Computed values

Al$_{3}$Zn$_{4}$AgY$_{2}$ in C222, Cd substitutional on Zn (CdZn) (site 2 of 3), 1 out of 12 by PET-OMat-S (machine-learned potential) → substitution energy E$_{sub}$ 0.4 eV
TaSn2 in I4/mcm, Ga substituting for Sn, 1 in 16 by PBEsol → substitution energy E$_{sub}$ 0.3 eV
Zr$_{3}$Y$_{5}$N$_{8}$ in R-3m, Ta substitutional on Zr (TaZr), 1 out of 6 by PBEsol → substitution energy E$_{sub}$ 1.5 eV
SC16 GaAs, Te substitutional on Ga (TeGa), 1 out of 32 by PBEsol (remark: doubtful) → substitution energy E$_{sub}$ 1.6 eV
MgSr$_{3}$N in Pm-3m, O substitutional on N (ON), 1 out of 8 by r2SCAN (remark: doubtful) → substitution energy E$_{sub}$ -4.2 eV
PdPt$_{6}$Mg in Fm-3m, Li substitutional on Mg (LiMg), 1 out of 4 by HSE06 (remark: doubtful) → substitution energy E$_{sub}$ 0.8 eV
orthorhombic SiS$_{2}$, I substitutional on S (IS), 1 out of 24 by LDA (remark: doubtful: it includes the strain energy of another functional's geometry) → substitution energy E$_{sub}$ 1.9 eV
3R-AlCuO$_{2}$, Sb substitutional on Cu (SbCu), 1 out of 13 by SevenNet-l3i5 (machine-learned potential) → substitution energy E$_{sub}$ 1.0 eV